tetragonal BaBe$_2$P$_2$ in I4/mmm, tetragonal
functional: GGA-PBEsol
E$_{form}$: -0.8 eV per atom

tetragonal In$_4$Ga$_3$AlAs$_8$ in P$\bar{4}$m2, tetragonal
functional: PET-OMat-S (machine-learned potential)
E$_{form}$: -0.3 eV per atom